At the ωB97M-V//r2SCAN+rVV10 level, a full inhibitor layer of chlorotrimethylsilane (bound by SiMe3Cl + H* → SiC3H9* + HCl) on a-SiO2 with an OH site density of 4.1 sites/nm² (1.45 nm² surface unit cell, packing density 2.8 molecules/nm²) (remark: r2SCAN+rVV10 missed its lab check on layers' densities and losses; one patch of a glass that a learned potential made; the slab has a lower form; this layer may not form) shows a mean ΔE_r per molecule of -0.26 eV and a reaction energy for returning the most weakly bound molecule to the layer of -0.05 eV.
According to r2SCAN+rVV10, CO2 on clean amorphous InGaZnO4 (0.86 intact molecules per nm²) (remark: one small patch, and a learned potential made the glass; a bond of the surface opens) has a surface deformation energy of 3.80 eV, an adsorbate deformation energy of 3.40 eV, an interaction energy of the strained adsorbate and surface in the distortion/interaction analysis of -8.54 eV, a nonlocal vdW term of the adsorption energy of -0.18 eV, an adsorption ΔZPE of 0.08 eV and a highest harmonic vibrational frequency of the adsorbate of 1492 cm-1.
At the DFT-r2SCAN level, the N interstitial solute at the 70° (10 -6 -4 1)/(8 -6 -2 -9) asymmetric GB in hcp-Ru (MLIP stability rank 2/130 (rank 1 most stable), solute coverage 0.99 atoms/nm²) (remark: not checked against measurements) shows a segregation energy relative to the most stable bulk Ru site (negative = bound) of -1.92 eV.
At the HISS level, Se on N's site in beta-Si3N4 (P63/m) (on the N site with 3 Si neighbours at a mean 1.74 Å, net spin 0 μB at charge +1 and 1 μB at charge 0, in a metastable form at charge 0) (remark: one charge is never the lowest (negative U); such values missed their lab check) shows a relaxation energy in charge state +1, from the equilibrium geometry of charge state 0 of 1.86 eV, a Huang–Rhys factor S for relaxation in charge state +1 from the geometry of charge state 0 of 31, an effective harmonic phonon energy of the q = +1 potential energy curve in the +1/0 configuration coordinate diagram of 57 meV, an effective harmonic phonon energy of the q = 0 potential energy curve in the +1/0 configuration coordinate diagram of 57 meV and a photoluminescence linewidth at 0 K for recombination of a valence-band hole with the defect in charge state 0 of 0.82 eV.
According to r2SCAN on r2SCAN+rVV10 geometries, a C atom (bonded to 3 H and C) of intact adsorbed acetic acid on hydroxylated monoclinic HfO2 (-111) facet with 2.3 terminal OH and 2.3 μ-OH groups per nm² (adsorbed at a surface density of 0.76 × 10¹⁴ per cm²) (remark: at best metastable, as a reacted form is lower) has a Bader atomic charge q(C) in the electronic ground state of 0.01 e, an atoms-in-molecules (AIM) charge on C with the core vacancy present and its charge counted of -1.08 e and an extra electrons in the adsorbate's Bader volumes with the core hole relative to the ground state (overestimate of charge transfer) of 0.12.
At the r2SCAN molecular dynamics level, one impact of a neutral 4 eV Xe atom on bare Pt(111) surface (45° off normal, 0 K slab, initial line of flight 1.53 and 1.54 Å from two Pt atoms of the top layer, depth z positive into the slab from the outermost host atom) (remark: one trajectory, not a mean) shows an increase in potential energy at t = 1.3 fs of -0.06 eV, an increase in potential energy at t = 27.2 fs of -0.09 eV, an increase in potential energy at t = 53.7 fs of -0.11 eV, an increase in potential energy at t = 80.2 fs of -0.04 eV, an increase in potential energy at t = 107.2 fs of 0.29 eV and an increase in potential energy at t = 136.3 fs of 1.22 eV.
At the rev-vdW-DF2 level, the band of the bend of GeH bonded to three Si (2 modes per cell) at the reacting site before the step I* + H* → HI(g) (at facing atoms of two dimer rows (Si-I and Ge-H)) on Si(001)-2×1 with adsorbed H on all spectator sites (lateral cell size 2.4 nm²) (remark: not checked against measurements) shows an integrated IR absorption intensity per cell, polarised along the surface normal of 0.3 km/mol.
At the scalar-relativistic MP2 level, an isolated pair of neutral Ti and Pd atoms (lowest electronic state found, relative to the separate atoms) (remark: not checked against measurements) shows an interaction energy at a separation of 0.3 Å of 6845.4 eV, an interaction energy at a separation of 0.35 Å of 4587.9 eV, an interaction energy at a separation of 0.4 Å of 3206.6 eV, an interaction energy at a separation of 0.45 Å of 2310.5 eV, an interaction energy at a separation of 0.5 Å of 1706.5 eV and an interaction energy at a separation of 0.6 Å of 974.4 eV.